Calculated properties

Q: What does r²SCAN+rVV10 give for Bi1 O3 Rb1 (Pmmm, No. 47)?
A: The mass per unit volume is 7.14 g/cm^3 and the atomisation energy per atom is 3.63 eV atom⁻¹.

Q: What does r²SCAN+rVV10 give for Se3 Ta1 Tl1 (Cmc2₁, No. 36)?
A: The mean atomic volume is 26.7 Å3/atom.

Q: What does HSE06 give for LaB3O6 (P21)?
A: The E_form is -2.88 eV atom⁻¹.

Q: What does r2SCAN give for the (112) surface of YCu2Ga2 (I4/mmm)?
A: The WF is 4.19 eV.

Task: estimate the PBE result for F6 Rb1 Sb1 (Cmcm, No. 63).
Answer: magnetic moment 0.00 μB per atom

Q: What does rev-vdW-DF2 give for LiSnF3 (R3m)?
A: The E_form is -2.64 eV atom⁻¹.

Q: What does r²SCAN+rVV10 give for double perovskite Cs₂NaBiF₆?
A: The mass per unit volume is 5.43 g/cm^3, the signed distance to the hull of all other phases (positive above) is -19 meV per atom and the atomisation energy per atom is 3.97 eV atom⁻¹.

Task: estimate the r2SCAN result for P1 Ru1 Ta1 (Pnma, No. 62).
Answer: mass per unit volume 12.42 g/cm^3, atomisation energy per atom 6.72 eV atom⁻¹ and density of states at the Fermi level 0.20 per eV per atom

Q: What does r2SCAN give for Ca1 In2 Ni1 (Cmcm, No. 63)?
A: The mass per unit volume is 6.40 g/cm^3, the signed distance to the hull of all other phases (positive above) is 2 meV per atom, the atomisation energy per atom is 3.33 eV atom⁻¹ and the density of states at the Fermi level is 0.46 per eV per atom.

Q: What does r2SCAN give for Ni2 Yb1 (Fd3̄m, No. 227)?
A: The magnetic moment is 0.21 μB per atom.

Q: What does r2SCAN give for RbAlO2 (Cmce)?
A: The theoretical lowest direct bandgap is 4.54 eV.

Task: estimate the r²SCAN+rVV10 result for C8 O5 P2 (R32, No. 155).
Answer: magnetic moment 0.00 μB per atom